Task: estimate the LDA result for Mo4S3Te4Se [Pm].
Answer: calculated band gap 0.40 eV